First-principles data

| crystal | space group | system | theory | remark | result |
|---|---|---|---|---|---|
| rhombohedral sodium manganese trichloride (NaMnCl₃) | R3̄ | - | HSE06 | - | electronic permittivity 2.79; refractive index 1.67; birefringence 0.038; reflectance below the gap 0.063; electronic polarisability 10.5 Å³ per formula unit |
| Cd2TeS | R3m | - | r2SCAN+rVV10 and r2SCAN | - | strongest infrared line 208 cm-1; strongest infrared line's intensity 418 km/mol; total infrared intensity 909 km/mol; highest polar longitudinal frequency 288 cm-1 |
| rhombohedral Li₈CeO₆ | R3̄ | electron carriers | r2SCAN with spin–orbit coupling | The electrons are so heavy that they may hop rather than move in bands, which the calculation assumes | Seebeck coefficient at 300 K (doping 1e+18 per cm³) -824 μV/K; Seebeck coefficient at 300 K (doping 1e+19 per cm³) -626 μV/K; Seebeck coefficient at 300 K (doping 1e+20 per cm³) -427 μV/K; Seebeck coefficient at 300 K (doping 1e+21 per cm³) -223 μV/K |
| K3Fe2Se4 | Pnma | - | r2SCAN+rVV10 | - | rms displacement at 298 K (Se, a) 0.127 Å; rms displacement at 298 K (Se, b) 0.125 Å; rms displacement at 298 K (Se, c) 0.128 Å |
| orthorhombic Li₂PdO₂ | Immm | - | r2SCAN | - | mean on site force constant (Li) 74 N/m; mean on site force constant (Pd) 328 N/m; mean on site force constant (O) 200 N/m |
| rhombohedral Ti₂Ir₃In₂ | R3̄m | - | r2SCAN | - | resistivity at 300 K (a) 22 μΩ cm; resistivity at 300 K (c) 16 μΩ cm |
| monoclinic barium hexathiohypodiphosphate (Ba₂P₂S₆) | P2₁/c | - | r2SCAN and r2SCAN+rVV10 | - | static permittivity 9 |
| tetragonal CaAg₂V₄O₁₂ | P4/nbm | - | r2SCAN | - | highest polar longitudinal frequency 963 cm-1 |
| Ga4SnO7 | Pmn21 | - | r2SCAN | signs depend on the cell's orientation | piezoelectric strain coefficient (d15) -7.2 pC/N; piezoelectric strain coefficient (d24) -14.6 pC/N; piezoelectric strain coefficient (d31) 1.8 pC/N; piezoelectric strain coefficient (d32) -0.9 pC/N; piezoelectric strain coefficient (d33) -15.3 pC/N |
| orthorhombic tricalcium disilicate (Ca₃Si₂O₇) | Ima2 | - | r2SCAN | - | highest phonon frequency 1075 cm-1; highest longitudinal phonon frequency at gamma 1075 cm-1; mean phonon frequency 431 cm-1; Debye temperature of the mean phonon frequency 827 K; widest phonon gap 95 cm-1; zero point energy 80.2 meV/atom |
| tetragonal Ca₄GeP₄ | P4₂/nmc | electron carriers | r2SCAN with spin–orbit coupling | The undoped crystal's own electrons and holes change the coefficient by 10 μV/K or more up to 10¹⁸ per cm³ at 600 K and up to 10¹⁹ at 900 K, and the second set's often at heavier doping and lower temperature too. Those values hang on the gap, and on giving electrons and holes the same relaxation time. r2SCAN usually makes a gap too narrow. HSE06 gives these bands a gap of 0.79 eV | Seebeck coefficient at 300 K (doping 1e+18 per cm³) -415 μV/K; Seebeck coefficient at 300 K (doping 1e+19 per cm³) -224 μV/K; Seebeck coefficient at 300 K (doping 1e+20 per cm³) -73 μV/K |
| NbS2F2 | P-1 | at 600 K | r2SCAN+rVV10 | - | lattice thermal conductivity (a) 6.8 W/(m K); lattice thermal conductivity (b) 10 W/(m K); lattice thermal conductivity (c) 2.6 W/(m K) |